Calculations on La5Bi4Se (Immm, #71) with r²SCAN+rVV10 yield a magnetization M of 0.00 μ_B/atom.

With r²SCANh, we obtain for Sr23MgSn4O32 (Cmmm, #65) a calculated Eg of 3.76 eV.

With r2SCAN meta-GGA, we obtain for CaAl2As2 (R-3m, #166) a formation energy of -0.82 eV atom⁻¹.

With HSE06 hybrid DFT, we obtain for Sm2Bi2Ti3O12 (I4/mmm) a cell volume per atom of 12.3 Å3/atom.

Calculations on Mo9O26 (P2/c, #13) with r2SCAN meta-GGA yield a mass per unit volume of 4.24 g/cm^3, an E_hull (compound itself excluded from the hull) of -1 meV per atom and an energy of cohesion of 5.65 eV atom⁻¹.

Calculations on YPd2Al (Fm-3m, #225) with r2SCAN meta-GGA yield a mass per unit volume of 7.63 g/cm^3, an energy of cohesion of 4.84 eV atom⁻¹ and a density of states at the Fermi energy of 0.482 per eV per atom.

Calculations on AgZnGaTe3 (I-42d, #122) with r2SCAN meta-GGA yield an electronic contribution to the dielectric constant from r2SCAN of 9.35.

With RPBE, we obtain for the (201) surface of Pu2Ni2Sn (P4/mbm) a H adsorption energy (RPBE) of -0.40 eV.

Calculations on AgIn2AsSe2 (I-4m2, #119) with r²SCAN+rVV10 yield a magnetization M of 0.00 μ_B/atom.

With HSE06 hybrid DFT, we obtain for In2AlSb3 (I-4m2, #119) a calculated minimum direct band gap of 0.93 eV.

With r2SCAN meta-GGA, we obtain for Ho8Cr7MoO32 (I222) (remark: 4f moments left out) a highest magnetic moment on any atom of 1.35 μ_B, a magnetisation μ0M of 0.15 T and an energy change from FM to the most stable non-FM ordering of 4 meV per magnetic atom.

Calculations on orthorhombic lanthanum scandate (Pnma, #62) with r²SCAN+U ΔSCF, scaled to measurement yield an energy of the first 4f→5d absorption band of Ce³⁺ of 3.90 eV and a 5d-to-4f radiative transition energy of trivalent cerium of 3.37 eV.

With r2SCAN meta-GGA, we obtain for the (001) surface of CsTi2OSe2 (P4/mmm) a WF of 1.24 eV.

With r2SCAN meta-GGA, we obtain for the (100) surface of La2MgRu2 (C2/c) a surface energy of 0.89 J/m2.

Calculations on BaCu2Te2 (Pnma) with HSE06+D3 yield a magnetization M of 0.00 μ_B/atom.

Calculations on LaGeSe3 (P21/c, #14) with r²SCAN+rVV10 yield a mass per unit volume of 5.61 g/cm^3, an E_hull (compound itself excluded from the hull) of 2 meV per atom and an energy of cohesion of 4.62 eV atom⁻¹.

With r²SCAN+rVV10, we obtain for the (110) surface of Sr3Ga2O6 (P1) a surface energy of 1.23 J/m2.

With HSE06 hybrid DFT, we obtain for Ga7AlSi8O28 (P1, #1) a calculated band gap including spin-orbit coupling of 5.94 eV.

With the study of a defect (r²SCAN+rVV10, against HSE06's band edges), we obtain for H_{i} in In2SnS (I-42d, #122) an energy of formation of the defect with the Fermi energy at the gap centre, in the growth limit that favours it of 1.05 eV.

With r2SCAN meta-GGA, we obtain for MnFeAl2 (Pmmm, #47) a G of 80 GPa and a Young's modulus of 195 GPa.

With GGA-PBEsol, we obtain for Y8Si11 (Imm2, #44) a bulk modulus B0 of 96 GPa.

With r2SCAN meta-GGA, we obtain for Mn2In2O7 (Fd-3m, #227) a magnetization M of 0.55 μ_B/atom.

With r²SCAN+rVV10, we obtain for the (001) surface of Cs4KBi4 (C2/m, #12) a WF of 1.95 eV.

With r2SCAN meta-GGA, we obtain for V_{Al}^{0} in NdAu2Al3 (P6/mmm, #191) (Al-rich limit) an E_f of 1.11 eV.

With DD-r²SCANH with spin-orbit coupling, we obtain for TiSn15H64 (P1, #1) a DD-r2SCANH minimum direct gap minus fundamental gap of 0.03 eV.

Calculations on the (102) surface of Mg4(CN2)N2 (Pnma) with r2SCAN meta-GGA yield a surface energy of 1.30 J/m2.

Calculations on Gd7Ni8SbO16 (C2/m, #12) with HSE06 hybrid DFT yield a calculated Eg of 2.42 eV.

Calculations on the (051) surface of Lu7Fe2Te2 (Imm2) (no spin) with r2SCAN meta-GGA yield a surface energy of 0.92 J/m2.

With r²SCAN+rVV10, we obtain for the (010) surface of SrNb2O4 (Pbcm) a surface energy of 1.33 J/m2.

Calculations on the (101) surface of ScAsTe (Pnma, #62) with r²SCAN+rVV10 yield a CBM depth below vacuum (semi-local functional) of 3.99 eV and a VBM depth below vacuum (semi-local functional) of 4.33 eV.

With RPBE, we obtain for the (116) surface of Ca2Pt7InAs3 (I-4m2, #119) (remark: on (116), next to Ca, at a higher saddle than the lowest, with the bond at 1.37 Å) a DFT-RPBE transition state energy for dissociative chemisorption of O2 of -0.22 eV.

With r2SCAN meta-GGA, we obtain for the (310) surface of Ca3GaO (Pm-3m, #221) a surface energy of 0.91 J/m2.